DFT results

## OH-covered wurtzite CoO(0001) (5.7 bridging OH/nm²) as a model for the native oxide on Co, reaction O-H* + Ru(tmm)(CO)3 → O-Ru(CO)3(tmm·H)* (Ru(tmm)(CO)3 = tricarbonyl(trimethylenemethane)ruthenium) at a full inhibitor layer of butanethiol (bound by BuSH + OH* → C4H9S* + H2O; 5.7 per nm²), less one molecule per cell,, 1.40 nm² supercell, gas pressure 10 Pa
transition-state theory on r2SCAN+rVV10 results
remark: not checked against measurements; a higher saddle may lie on the way; from a constrained structure, not a true saddle; with estimated vibrations
Arrhenius activation energy for reaction from the adsorbed state (250 °C): 2.95 eV
log10(A / s⁻¹) for the reaction from the adsorbed state at 250 °C: 12.9
log10 k_fwd (k_fwd in s⁻¹, adsorbed reactant) at 250 °C: -15.5
log10 of the fraction of impinging molecules that react at 250 °C: -29.2

## clean Cu(100) surface, tricarbonyl(trimethylenemethane)ruthenium adsorbed, surface cell area 1.01 nm²
transition-state theory on rev-vdW-DF2//r2SCAN+rVV10 results
remark: this method missed its lab check on desorption; the adsorbed molecule has a nearly broken bond
Arrhenius activation energy for molecular desorption (250 °C): 1.34 eV
log10 of the rate coefficient for molecular desorption in s⁻¹ at 150 °C: 1.4
log10 of the rate coefficient for molecular desorption in s⁻¹ at 250 °C: 4.5
log10 of the rate coefficient for molecular desorption in s⁻¹ at 350 °C: 6.6
log10 of the rate coefficient for molecular desorption in s⁻¹ at 450 °C: 8.0

## amorphous-like RuO₂ layer on Ru(0001) with 3.8 surface OH per nm² (modelling Ru's native oxide), reaction O-H* + Ti(NMe2)4 → O-Ti(NMe2)3* + HNMe2 (Ti(NMe2)4 = tetrakis(dimethylamido)titanium), 1.57 nm² supercell, gas pressure 10 Pa
transition-state theory on r2SCAN+rVV10 results
remark: this method missed its lab check on sticking probabilities; a structure isn't fully relaxed; includes a change of the surface's moments; includes a rearrangement of the surface; its electronic state is in doubt; one patch of a glass that a learned potential made
log10 of the site-normalized net reaction rate in s⁻¹ at 150 °C, with competing channels neglected: 4.2
log10 of the site-normalized net reaction rate in s⁻¹ at 250 °C, with competing channels neglected: 4.2
log10 of the site-normalized net reaction rate in s⁻¹ at 350 °C, with competing channels neglected: 4.1
log10 of the site-normalized net reaction rate in s⁻¹ at 450 °C, with competing channels neglected: 4.1

## amorphous Al₂O₃ with 7.2×10¹⁴ OH/cm², reaction O-H* + MoO2Cl2 → O-MoO2Cl* + HCl at a full inhibitor layer of trimethoxy(phenyl)silane (bound by SiPh(OMe)3 + H* → SiC8H11O2* + CH4O; 1.8 per nm²), 1.11 nm² supercell, gas pressure 10 Pa
transition-state theory on HSE06-D3(BJ)//r2SCAN+rVV10 results
remark: not checked against measurements; one patch of a glass that a learned potential made; the slab has a lower form; with estimated vibrations
log10 of the site-normalized net reaction rate in s⁻¹ at 250 °C, with competing channels neglected: -1.4
log10 of the site-normalized net reaction rate in s⁻¹ at 400 °C, with competing channels neglected: -1.4
log10 of the site-normalized net reaction rate in s⁻¹ at 550 °C, with competing channels neglected: -1.3